Calculated properties

With ωB97M-V/C-PCM//B3LYP-D4, we obtain for the aqueous cleavage of the Si-H bond of SiH2(NH2)-H (a cluster model of hydrogen-rich nitride or polysilazane) by F⁻ (microsolvated by 3 extra waters, 1 mol/L etchant, associative route) (remark: this method missed its lab check) an Int3 adduct free energy vs. free reactants (25 °C) of 22.1 kJ mol⁻¹, a ΔG_TS4 relative to the sum of the isolated reactants (Si-H scission, T = 25 °C) of 62.6 kJ mol⁻¹, a free energy of the fourth intermediate referenced to the isolated reactants, bond broken with a new group on the centre, T = 25 °C of 27.6 kJ mol⁻¹, a Gibbs energy at 25 °C of transition state 5 (2 hydrogen transfers) with respect to the infinitely separated reactants of 34.1 kJ mol⁻¹ and a Gibbs free energy of the product complex relative to the separated reactants at 25 °C of -57.5 kJ mol⁻¹.
Calculations on OH⁻-mediated Si–O bond scission in aqueous SiF3-OZr(OH)3 (a molecular model of zirconium silicate) (microsolvated by 3 extra waters, 1 mol/L etchant, associative route) with ωB97M-V/C-PCM//B3LYP-D4 (remark: this method missed its lab check; includes the metal's uptake of water; the metal may hold too few waters; forms with a further bridge, which can be much lower, were left out) yield an Int3 adduct free energy vs. free reactants (25 °C) of -117.9 kJ mol⁻¹, a ΔG_TS4 relative to the sum of the isolated reactants (Si-O scission, T = 25 °C) of -86.0 kJ mol⁻¹ and a Gibbs free energy of the product complex relative to the separated reactants at 25 °C of -115.0 kJ mol⁻¹.
With ωB97M-V/SMD//B3LYP-D4, we obtain for the Si-O bond-breaking step in wet etching of Ga silicate by aqueous H3PO4 (cluster model SiF3-OGa(OH)2(H2O)) (microsolvated by 3 extra waters, 1 mol/L etchant, associative route) (remark: this method missed its lab check; includes the metal's uptake of water; the metal may hold too few waters; forms with a further bridge, which can be much lower, were left out) an Int3 adduct free energy vs. free reactants (25 °C) of -21.3 kJ mol⁻¹, a free energy ΔG of the fourth reaction intermediate referenced to infinitely separated reactants (adduct, 25 °C) of -18.0 kJ mol⁻¹, a Gibbs energy change from the separated reactants to the fifth transition state (Si–O bond rupture) at 25 °C of 15.3 kJ mol⁻¹ and a Gibbs free energy of the product complex relative to the separated reactants at 25 °C of -13.0 kJ mol⁻¹.
With ωB97M-V/SMD//B3LYP-D4, we obtain for the Si-O bond-breaking step in the wet etch of SiF3-OAl(OH)2(H2O) (cluster model of Al silicate) by aqueous F⁻ (microsolvated by 3 extra waters, 1 mol/L etchant, associative route) (remark: this method missed its lab check; includes the metal's uptake of water; the metal may hold too few waters; forms with a further bridge, which can be much lower, were left out) an Int3 adduct free energy vs. free reactants (25 °C) of -30.1 kJ mol⁻¹, a free energy ΔG of the fourth reaction intermediate referenced to infinitely separated reactants (adduct, 25 °C) of -21.9 kJ mol⁻¹, a Gibbs energy change from the separated reactants to the fifth transition state (Si–O bond rupture) at 25 °C of 0.4 kJ mol⁻¹ and a Gibbs free energy of the product complex relative to the separated reactants at 25 °C of -17.4 kJ mol⁻¹.